Within r²SCAN+rVV10, a C atom (bonded to 3 H and Al) of intact adsorbed AlHMe2 on monoclinic HfO2(-111) hydroxylated to 2.3 bridged and 2.3 terminal OH groups/nm² (θ = 0.76 nm⁻²) (remark: a bond of the surface opens) is found to have a d(C–H) of 1.10 Å, a d(C–Al) of 1.98 Å and a z coordinate relative to the highest non-hydrogen atom of the slab without adsorbate of 2.4 Å. Within r²SCAN+rVV10, a C atom (in a molecule with no bond to the surface; bonded to H and 2 C; one of 5 alike) of intact adsorbed benzaldehyde on α-Al2O3 (0001) (hydroxylated, bridging OH: 15.3 nm⁻²) (θ = 0.73 nm⁻²) is found to have a d(C–H) of 1.08 Å, a shortest C–C bond length of 1.39 Å, a length of the longest carbon–carbon bond of 1.40 Å and a z coordinate relative to the highest non-hydrogen atom of the slab without adsorbate of 3.0 Å. A C atom (bonded to 3 H and C; one of 3 alike) of intact adsorbed dicobalt hexacarbonyl tert-butylacetylene on clean monoclinic ZrO2(-111) slab (θ = 0.75 nm⁻²) was studied in r²SCAN+rVV10 (remark: at best metastable, as a reacted form is lower), where its d(C–H) equals 1.09 Å, its carbon–carbon bond length equals 1.54 Å and its z coordinate relative to the highest non-hydrogen atom of the slab without adsorbate equals 5.1 Å.